Simulation summary

formula  space group  system  functional  remark  result
Ir2In5  -  film, in (001) orientation,, approximately 11 Å thick  HISS  -  DOS near EF (about ±0.2 eV) 0.279 states/eV per atom
Y3NiIn5  P-62m  (10-10) facet, film thickness 12.8 Å  DFT-r2SCAN  -  DOS near EF (about ±0.2 eV) 0.492 states/eV per atom
FeRh2Al8  -  film, in (001) orientation,, film thickness ~11 Å, plane indexed on the ordered lattice  DFT-HSE06  not the ground state  DOS near EF (about ±0.2 eV) 0.209 states/eV per atom; max. atomic spin moment ms 2.268 μB
YRh2Bi2  Pmmn  (010) facet, film thickness 9.5 Å  DFT-HSE06  -  DOS near EF (about ±0.2 eV) 0.385 states/eV per atom
LaPdNiGe2  P4/nmm  (100) facet, film thickness 6.3 Å  SOGGA  -  DOS near EF (about ±0.2 eV) 0.762 states/eV per atom
MoPt2  Immm  (100) facet, film thickness 8.2 Å  HSEsol+SOC  -  DOS near EF (about ±0.2 eV) 0.486 states/eV per atom
NiAuSn4  P4/mmm  (101) facet, film thickness 11.2 Å  BEEF-vdW  doubtful  DOS near EF (about ±0.2 eV) 0.471 states/eV per atom
Nb2Al3  C2/m  (100) facet, film thickness 3.5 Å  DFT-r2SCAN  -  DOS near EF (about ±0.2 eV) 0.668 states/eV per atom
TiIr2  Cmmm  -  r2SCAN+rVV10  -  DOS near EF (about ±0.2 eV) 0.564 states/eV per atom
BaLa2O2  I4/mmm  -  DFT-PBEsol  -  DOS near EF (about ±0.2 eV) 1.088 states/eV per atom
TaSeTe  P3m1  sheet, 4 layers  rev-vdW-DF2  -  DOS near EF (about ±0.2 eV) 0.650 states/eV per atom
MoNi2Zn  P4/mmm  (110) facet, film thickness 7.4 Å  DFT-r2SCAN  -  DOS near EF (about ±0.2 eV) 0.662 states/eV per atom
PdAuIn4  P4/mmm  (101) facet, film thickness 11.1 Å  DFT-HSE06  -  DOS near EF (about ±0.2 eV) 0.405 states/eV per atom
VWFe2  P4/mmm  (110) facet, film thickness 3.9 Å  PBEsol+SOC  doubtful  DOS near EF (about ±0.2 eV) 1.094 states/eV per atom; max. atomic spin moment ms 0.999 μB; maximum on-site orbital magnetic moment (absolute value) 0.036 μB
Cu4ZnAl  C2/m  (010) surface, 7.0 Å film  DFT-r2SCAN  doubtful  DOS near EF (about ±0.2 eV) 0.354 states/eV per atom
MoNiB2  -  film, in (001) orientation,, ≈13-Å-thick layer with the outermost Ni substituted by Co, indices in the ordered crystal's lattice basis  DFT-PBEsol  -  DOS near EF (about ±0.2 eV) 0.452 states/eV per atom; spin polarization near the Fermi level -15.64 %; max. atomic spin moment ms 0.398 μB
Sc2InN  P63/mmc  (10-10) facet, film thickness 14.0 Å  DFT-r2SCAN  -  DOS near EF (about ±0.2 eV) 0.636 states/eV per atom
Sr2Cu  I4/mmm  (110) surface, 8.0 Å film  DFT-r2SCAN  -  DOS near EF (about ±0.2 eV) 0.945 states/eV per atom
Sc3Se2S2  C2/m  (110) facet, film thickness 3.5 Å  DFT-PBEsol  doubtful: a missing or small moment may come from starting with too little spin, or none  DOS near EF (about ±0.2 eV) 0.860 states/eV per atom
ScIrGa2  Cmcm  (110) facet, film thickness 11.5 Å  DFT-HSE06  -  DOS near EF (about ±0.2 eV) 0.391 states/eV per atom
Mg2Sc2Co  I4/mmm  (101) facet, film thickness 12.3 Å  DFT-PBEsol  -  DOS near EF (about ±0.2 eV) 0.808 states/eV per atom; spin polarization near the Fermi level 2.59 %; max. atomic spin moment ms 0.245 μB
NbPdSi  P-62m  (10-10) facet, film thickness 9.2 Å  r2SCAN+rVV10  -  DOS near EF (about ±0.2 eV) 0.558 states/eV per atom
FeZn  P4/mmm  -  DFT (LDA)  -  DOS near EF (about ±0.2 eV) 0.433 states/eV per atom; average vF 5.074 10⁵ m/s; spin polarization near the Fermi level -38.19 %; max. atomic spin moment ms 2.507 μB
Mn2AuN  R-3m  (11-20) surface, 8.6 Å film  DFT (LDA)  -  DOS near EF (about ±0.2 eV) 0.786 states/eV per atom; spin polarization near the Fermi level -19.97 %; max. atomic spin moment ms 2.685 μB
TiV5  C2/m  -  HSEsol  -  DOS near EF (about ±0.2 eV) 1.210 states/eV per atom
alpha′-Ag3In  -  (111) facet, film thickness 7.2 Å  DFT-PBEsol  doubtful: the k-mesh, or the interpolation on it, may be too coarse  DOS near EF (about ±0.2 eV) 0.499 states/eV per atom
CrCu8  I4/mmm  (110) facet, film thickness 10.8 Å  DFT-r2SCAN  -  DOS near EF (about ±0.2 eV) 0.352 states/eV per atom; spin polarization near the Fermi level -3.70 %
Ca4Pd2N  I4/mmm  -  vdW-DF2  -  DOS near EF (about ±0.2 eV) 0.516 states/eV per atom
TaPt2Pd  Pmmn  (100) facet, film thickness 13.6 Å  HISS  -  DOS near EF (about ±0.2 eV) 0.255 states/eV per atom
SrMgIn3  I-4m2  -  DFT-r2SCAN  -  DOS near EF (about ±0.2 eV) 0.244 states/eV per atom
Ni4CuAl3  P4/mmm  -  DFT-PBEsol  -  DOS near EF (about ±0.2 eV) 0.477 states/eV per atom
Nb3IrPt2  P4/mmm  (101) facet, film thickness 10.9 Å  DFT-PBEsol  -  DOS near EF (about ±0.2 eV) 0.900 states/eV per atom